First-principles data

Compound	Space group	measured	Method	Energy of formation [eV/atom]
ThPS	Imma	-	r²SCAN	-1.76
Pt2SeS3	P63mc	-	r2SCAN+rVV10	-0.44
tetragonal Pt11Pd8Mg5	P4/mmm	-	r²SCAN	-0.48
rhombohedral CrAuS2	R-3m	-	r²SCAN	-0.76
LiCa2BiSe4	Pm	-	r2SCAN+rVV10	-1.53
monoclinic Nb4Te3O16	P21	-	r2SCAN+D4	-2.16
tetragonal Al5CuTi2	P4/mmm	-	r²SCAN	-0.45
tetragonal Cu2Se	P43212	Cu2Se (α): formation enthalpy -59.3 kJ/mol (298.15 K, direct synthesis calorimetry)	r2SCAN+rVV10	-0.05
orthorhombic BiNa2Cs	Pmmn	-	r2SCAN+rVV10	-0.51
orthorhombic InBaLiAs2	Cmc21	-	HSE	-0.87
orthorhombic AuRbTe	Pmma	-	r²SCAN	-0.79
NaGeSbO5	C2/c	-	r²SCAN	-1.82
trigonal PdSeS	P-3m1	-	r2SCAN+rVV10	-0.27
orthorhombic SnS	Pmn21	SnS (Pnma): formation enthalpy -100 kJ/mol, or -0.5182 eV/atom (298 K)	r2SCAN+rVV10	-0.47
NbOsSi	Pnma	-	r²SCAN	-0.63
tetragonal Nb2Hg2O7	P41212	-	r²SCAN	-2.00
Na3HO	P63mc	-	rev-vdW-DF2	-0.85
orthorhombic InYCaTe3	Imm2	-	GGA-PBE	-1.17
Ba2HfGeO6	Fm-3m	-	r²SCAN	-3.03
rhombohedral AlLiNa2F6	R-3	-	r²SCAN	-3.43
BaSn4P5	R-3m	-	r²SCAN	-0.23
trigonal Cd2CaAs2	P-3m1	-	HSE	-0.69
ZnNbN2	R3m	-	r²SCAN	-0.65
monoclinic FeAsSe	P21/c	-	r²SCAN	-0.20
hexagonal Tc3MoZr2	P63/mmc	-	r²SCAN	-0.29
trigonal Lu4O5S	P-3m1	-	rev-vdW-DF2	-3.46
hexagonal AuBaSb	P63/mmc	-	r²SCAN	-1.08
Li2YSn	Fm-3m	-	r²SCAN	-0.46
La2RhSn4	Amm2	-	r2SCAN+rVV10	-0.81
orthorhombic Bi2O2S	Cmce	-	r2SCAN+rVV10	-1.11
rhombohedral FeLi2KF6	R3	-	r2SCAN+U	-2.93
rhombohedral NdPrSb2	R-3m	-	r2SCAN+rVV10	-1.45